Compound, Space group, Functional, Result
calcium bismuth telluride (Ca8Bi5Te), "I-4, #82", r²SCAN+rVV10, "5p orbital population per Te atom (occupied states) 5.3; tellurium 5p band centre (filled states only, Fermi level at zero) -2.84 eV"
barium calcium mercury antimonide (BaCaHgSb2), "Cmc21, #36", r²SCAN+rVV10, 5p orbital population per Ba atom (occupied states) 6.0; Ba 5p-band center vs. VBM (occupied states) -13.96 eV; 5d orbital population per Hg atom (occupied states) 9.9; Hg 5d-band center vs. VBM (occupied states) -7.56 eV; 5s orbital population per Sb atom (occupied states) 1.8; Sb 5s-band center vs. VBM (occupied states) -9.10 eV
BaZrTeO6, "P-31c, #163", r2SCAN, 5p orbital population per Te atom (occupied states) 1.2; Te 5p-band center vs. VBM (occupied states) -4.73 eV; 2p orbital population per O atom (occupied states) 5.0; O 2p-band center vs. VBM (occupied states) -1.78 eV
sodium strontium chromium hydride (NaSrCrH6), "F-43m, #216", r2SCAN, 3d orbital population per Cr atom (occupied states) 4.9; Cr 3d-band center vs. VBM (occupied states) -0.68 eV; 1s orbital population per H atom (occupied states) 1.4; H 1s-band center vs. VBM (occupied states) -1.67 eV
mercury uranium fluoride (Hg2UF6), "P-31m, #162", r²SCAN+rVV10, "2p orbital population per F atom (occupied states) 5.4; fluorine 2p band centre (filled states only, Fermi level at zero) -4.42 eV"
Sc8As3SeS4, R-3m, r2SCAN, "4p orbital population per Se atom (occupied states) 4.8; selenium 4p band centre (filled states only, Fermi level at zero) -4.93 eV; 3p orbital population per S atom (occupied states) 4.8; sulfur 3p band centre (filled states only, Fermi level at zero) -5.51 eV"
Ba2Sr3CaMg2Si4O16, "P3m1, #156", r2SCAN, 5p orbital population per Ba atom (occupied states) 5.9; Ba 5p-band center vs. VBM (occupied states) -10.15 eV; 3p orbital population per Si atom (occupied states) 0.9; Si 3p-band center vs. VBM (occupied states) -3.55 eV; 2p orbital population per O atom (occupied states) 5.3; O 2p-band center vs. VBM (occupied states) -2.06 eV
intermetallic Nb2CoPd, "P4/mmm, #123", r2SCAN, "4d orbital population per Nb atom (occupied states) 4.3; niobium 4d band centre (filled states only, Fermi level at zero) -2.33 eV; 3d orbital population per Co atom (occupied states) 7.7; cobalt 3d band centre (filled states only, Fermi level at zero) -2.55 eV; 4d orbital population per Pd atom (occupied states) 9.2; palladium 4d band centre (filled states only, Fermi level at zero) -3.58 eV"
C4H22Cl3O10Pr, "P-1, #2", r²SCAN+rVV10, 5d orbital population per Pr atom (occupied states) 1.1; Pr 5d-band center vs. VBM (occupied states) -3.36 eV; 1s orbital population per H atom (occupied states) 0.5; H 1s-band center vs. VBM (occupied states) -5.81 eV; 2p orbital population per C atom (occupied states) 2.6; C 2p-band center vs. VBM (occupied states) -4.83 eV
intermetallic Ni5Rh2Zn, "Fmmm, #69", r2SCAN, "3d orbital population per Ni atom (occupied states) 8.8; nickel 3d band centre (filled states only, Fermi level at zero) -2.13 eV; 4d orbital population per Rh atom (occupied states) 8.4; rhodium 4d band centre (filled states only, Fermi level at zero) -3.10 eV; 3d orbital population per Zn atom (occupied states) 10; zinc 3d band centre (filled states only, Fermi level at zero) -7.35 eV"
intermetallic Sr2AgIn7, "P-4m2, #115", r2SCAN, "4d orbital population per Ag atom (occupied states) 9.8; silver 4d band centre (filled states only, Fermi level at zero) -4.91 eV; 5s orbital population per In atom (occupied states) 1.1; indium 5s band centre (filled states only, Fermi level at zero) -5.90 eV; 5p orbital population per In atom (occupied states) 2.4; indium 5p band centre (filled states only, Fermi level at zero) -2.87 eV"
intermetallic MnCoRuZn, "F-43m, #216", r2SCAN, "3d orbital population per Zn atom (occupied states) 9.9; zinc 3d band centre (filled states only, Fermi level at zero) -7.03 eV"
lanthanum magnesium gallium selenide (La3MgGaSe7), "P63, #173", r²SCAN+rVV10, 4p orbital population per Se atom (occupied states) 4.7; Se 4p-band center vs. VBM (occupied states) -2.07 eV
intermetallic DyGa, "Cmcm, #63", r2SCAN, "5d orbital population per Dy atom (occupied states) 1.9; dysprosium 5d band centre (filled states only, Fermi level at zero) -1.61 eV; 4s orbital population per Ga atom (occupied states) 1.1; gallium 4s band centre (filled states only, Fermi level at zero) -6.18 eV; 4p orbital population per Ga atom (occupied states) 2.4; gallium 4p band centre (filled states only, Fermi level at zero) -1.82 eV"
La2AsSe, "R-3m, #166", r²SCAN+rVV10, "5d orbital population per La atom (occupied states) 2.0; 4f orbital population per La atom (occupied states) 0.2; lanthanum 4f band centre (filled states only, Fermi level at zero) -2.35 eV; 4s orbital population per As atom (occupied states) 1.5; arsenic 4s band centre (filled states only, Fermi level at zero) -10.59 eV; 4p orbital population per As atom (occupied states) 3.7"
cesium hexafluoroarsenate (CsAsF6), "R-3, #148", r2SCAN, 2p orbital population per F atom (occupied states) 5.6; F 2p-band center vs. VBM (occupied states) -1.52 eV